rhombohedral AlLaO3 in R-3c, #167, gap: HSE06, wavelength: 589, thickness: 500 | an independent-particle absorption spectrum (r²SCAN, shifted to HSE06's gap) | Abbe number: 45.8